Within DFT-PBEsol, MnFe7 [Cmmm, #65] is found to have a formation enthalpy of 0.0 eV/atom. Pt [Fm-3m, #225] was studied in PW91+SOC, where its mean density of states in a window of roughly ±0.2 eV centred on E_F equals 1.582 states/eV per atom and its ⟨v_F⟩ equals 4.058 10⁵ m/s. Within DFT-PBE, Si2SbAsTe5 [P3m1] is found to have a computed band-gap energy of 0.0 eV. ordered Ga0.75Al0.25N [Cm, #8] (uniaxial strain ∥ [001]: +3%) was studied in SevenNet-0 (machine-learned potential), where its strain energy equals 7.930 meV/atom and its uniaxial stress (+ tensile, − compressive) equals 7.480 GPa. Rb2MnV2O8 [P4bm, #100] was studied in PBE+U, where its magnetic moment equals 0.2 μB/atom. ordered K0.5NaLi0.5O [I4mm, #107] was studied in PBEsol+D4 (remark: without LO-TO splitting), where its maximum zone-center phonon frequency (no LO-TO splitting) equals 863 cm^-1. Within PBE+U, Mg2Cr2MnO8 [Pmn21, #31] is found to have a magnetic moment of 0.5 μB/atom. Hf3SiO8 [C2/m] (-1% biaxial strain in the (010) plane) was studied in MACE-MPA-0 (machine-learned potential), where its atomic volume equals 11 Å³ per atom.